CsRbMnCl<sub>4</sub>Br<sub>2</sub> in I-4m2 was studied in DFT-PBEsol, where its formation energy equals -1.5 eV per atom.
Within DFT-r2SCAN, TaNi2 in Fd-3m is found to have a formation energy of -0.2 eV per atom.
Within r²SCAN+rVV10, SiGe<sub>4</sub> in R-3m (remark: doubtful: it includes the strain energy of another functional's geometry) is found to have a formation energy of 0.0 eV per atom.
Mg<sub>6</sub>LaSc in P4/mmm was studied in PET-OMAD-S (machine-learned potential), where its formation energy equals 0.0 eV per atom.